Calculated properties

Zn5Se2Te3 in I-4m2; DFT (r2SCAN); mass density 5.506 g cm⁻³; mean distance to the closest neighbouring atom 2.548 angstrom; lattice parameter a 4.208 angstrom; unit-cell parameter c 29.56 angstrom; mean distance between the zinc site and the 4 closest atoms 2.573 angstrom
HfZr₂GeC₄ in P3m1; DFT (r2SCAN); mass density 6.531 g cm⁻³; mean distance to the closest neighbouring atom 2.115 angstrom; lattice parameter a 3.505 angstrom; unit-cell parameter c 11.51 angstrom; mean distance between the germanium site and the 4 closest atoms 2.092 angstrom
CoSnCl₆ in R3̄; DFT (PBEsol); mass density 3.667 g cm⁻³; mean distance to the closest neighbouring atom 2.389 angstrom; lattice parameter a 6.107 angstrom; unit-cell parameter c 16.42 angstrom; mean Cl–neighbor distance (2 nearest neighbors) 2.430 angstrom
MgCd₅S₄Te₂ in P1; hybrid DFT (HSE06); mass density 4.799 g cm⁻³; mean distance to the closest neighbouring atom 2.566 angstrom; lattice parameter a 7.417 angstrom; unit cell dimension b 7.417 angstrom; unit-cell parameter c 7.438 angstrom; mean distance between the magnesium site and the 4 closest atoms 2.559 angstrom
Cd₆STe₅ in P3̄m1; DFT (r2SCAN); mass density 6.955 g cm⁻³; mean distance to the closest neighbouring atom 2.971 angstrom; lattice parameter a 4.219 angstrom; unit-cell parameter c 20.83 angstrom; mean distance between the cadmium site and the 6 closest atoms 2.993 angstrom
HfTaGa in P4/nmm; DFT (r2SCAN); mass density 12.82 g cm⁻³; mean distance to the closest neighbouring atom 2.774 angstrom; lattice parameter a 3.864 angstrom; unit-cell parameter c 7.444 angstrom; mean distance between the hafnium site and the 9 closest atoms 3.008 angstrom
Ga7PBi6 in I-4m2; DFT (r2SCAN); mass density 6.980 g cm⁻³; mean distance to the closest neighbouring atom 2.680 angstrom; lattice parameter a 4.400 angstrom; unit-cell parameter c 43.58 angstrom; mean distance between the bismuth site and the 4 closest atoms 2.728 angstrom
rock-salt ZnO in Fm3̄m, -0.75% uniaxial strain along [001]; DFT (r2SCAN); mass density 6.913 g cm⁻³; mean distance to the closest neighbouring atom 2.123 angstrom; shortest Zn nearest-neighbour distance 2.123 angstrom; longest Zn–neighbour distance in the first coordination sphere 2.146 angstrom; strain averaged over the two transverse directions 0.293 %; vs experiment: unstrained ZnO (rock salt, Fm-3m): density = 6.91 g/cm³
Fr₂AuCl₅ in P4/mmm; DFT (PBEsol); mass density 5.049 g cm⁻³; mean distance to the closest neighbouring atom 2.719 angstrom; lattice parameter a 7.130 angstrom; unit-cell parameter c 5.307 angstrom; mean distance between the gold site and the 6 closest atoms 2.480 angstrom
Ba₂VSbO₆ in Fm3̄m; DFT (r2SCAN); mass density 6.795 g cm⁻³; mean distance to the closest neighbouring atom 2.176 angstrom; lattice parameter a 8.098 angstrom; mean distance between the vanadium site and the 6 closest atoms 2.052 angstrom
Mg₂HgZnTe₄ in P3m1; DFT (r2SCAN); mass density 5.211 g cm⁻³; mean distance to the closest neighbouring atom 2.751 angstrom; lattice parameter a 4.521 angstrom; unit-cell parameter c 14.86 angstrom; mean distance between the tellurium site and the 4 closest atoms 2.775 angstrom
6H-CdI₂ in P3m1; r²SCAN+rVV10; mass density 5.649 g cm⁻³; mean distance to the closest neighbouring atom 2.995 angstrom; lattice parameter a 4.246 angstrom; unit-cell parameter c 20.68 angstrom; mean distance between the cadmium site and the 6 closest atoms 2.995 angstrom; vs experiment: CdI2 (α (C6), P-3m1): density = 5.67 g/cm³
WMoCuPt in Pmmm; DFT (r2SCAN); mass density 15.36 g cm⁻³; mean distance to the closest neighbouring atom 2.650 angstrom; lattice parameter a 3.668 angstrom; unit cell dimension b 3.827 angstrom; unit-cell parameter c 4.147 angstrom; mean distance between the copper site and the 12 closest atoms 2.746 angstrom
Hf₄Nb₃ in I4/mmm; DFT (r2SCAN); mass density 11.57 g cm⁻³; mean distance to the closest neighbouring atom 2.965 angstrom; lattice parameter a 3.602 angstrom; unit-cell parameter c 21.96 angstrom; mean distance between the hafnium site and the 8 closest atoms 3.005 angstrom
Mg₄HgZnTe₆ in P3m1; hybrid DFT (HSE06); mass density 4.697 g cm⁻³; mean distance to the closest neighbouring atom 2.769 angstrom; lattice parameter a 4.544 angstrom; mean distance between the magnesium site and the 4 closest atoms 2.791 angstrom
Ta₄WTi in P4/mmm; DFT (r2SCAN); mass density 15.15 g cm⁻³; mean distance to the closest neighbouring atom 2.816 angstrom; lattice parameter a 3.250 angstrom; unit-cell parameter c 9.912 angstrom; mean distance between the titanium site and the 8 closest atoms 2.838 angstrom